CoSi<sub>2</sub> (space group Fm-3m, cubic), He interstitial, lowest-energy site, He coordinated by 8 Si and 6 Co by r2SCAN meta-GGA => Bader charge on He -0.12 e, Bader atomic volume of helium 4.0 Å³
interstitial fluorine in amorphous indium gallium zinc oxide (In:Ga:Zn = 4:1:1), site where it relaxes to a fluoride ion in the -1 charge state, F coordinated to two In (2.15, 2.16 Å) and one Zn (2.48 Å), Fermi level at the CBM, referenced to ½F<sub>2</sub> by DD-PBE0 (remark: a learned potential made the glass; not checked against measurements; one site in one model; includes a lasting rearrangement of the glass) => formation energy in charge state -1 -3.47 eV
a-Ta<sub>3</sub>N<sub>5</sub>, one He atom by PBE0-D3(BJ) on r2SCAN+rVV10 geometries (remark: not checked against measurements; a learned potential made the glass) => activation energy for permeation, from the gas phase to the top of the easiest path through the glass (median of 5 cells) 1.71 eV
ZnGaInO<sub>4</sub> (space group P2/m, monoclinic), Mg substituting for Zn paired with W substituting for In, Ga and Zn ordered in rows, charge +1, spin 1, on the In site with 6 O at a mean 2.19 Å, about C1 symmetry, nucleus: In with 6 O at 2.14 to 2.23 Å, 3.34 Å from the atom with the most spin by HSE06 hybrid DFT (remark: sensitive to the k-mesh) => C<sub>Q</sub>(¹¹⁵In) 155 MHz, asymmetry of the EFG tensor 0.63, net spin within the atom's Voronoi cell 0.017 electrons, net s-electron spin within the atom's projector augmented-wave sphere 0.016 electrons, p contribution to the site's PAW-sphere spin magnetisation 0.005 electrons, d-orbital spin population in the atom's PAW sphere 0.001 electrons
bare Ru(0001), band of the scissor of CH2 bonded to C and Zn (one mode per cell) at the reacting site before the step ZnEt* → Zn* + Et* (earlier: ZnEt2 dissociates at its bond to Et), 1.0 nm² cell by DFT (PBEsol) (remark: not checked against measurements) => IR intensity per cell with the field normal to the surface 0.1 km/mol
hydroxylated anatase TiO<sub>2</sub>(001) surface (4.7 terminal OH/nm²), Br atom (in Br3Ti; bonded to Ti; accepting an H bond from O) of the adsorbed product of the step O-H* + TiBr4 → O-TiBr3* + HBr, coverage 0.78 × 10¹⁴ cm⁻² by PBEsol ΔSCF on r2SCAN+rVV10 geometries (remark: its lab check passed, but had no case like this; the real surface's full reconstruction is left out; the product may have lower forms) => Br 3d5/2 binding energy (referenced to the vacuum level of the adsorbate-free surface, calibrated to one measured line) 74.60 eV
amorphous 2:1:3 indium-gallium-zinc oxide, O atom (neighbours Ga at 1.86 Å (which has 4 O), Zn at 1.89 Å (4 O), In at 2.15 Å (6 O)), melt-quench model no. 6, without defects, 1 eV smearing, energy calibration from the experimental ZnO peak position by LAK with a full core hole on r2SCAN geometries (remark: not checked against measurements; a learned potential made the glass) => height of the only peak in the O K-edge absorption cross-section 1.25 Mb
amorphous In-Zn oxide (In:Zn = 5:1), O atom (bonded to 4 In at 2.14 to 2.30 Å), defect-free, quenched sample 6 by r2SCAN meta-GGA (remark: such values missed their lab check; a learned potential made the glass) => ¹⁷O QCC (C_Q) 1.37 MHz, asymmetry η<sub>Q</sub> of the quadrupole coupling tensor 0.81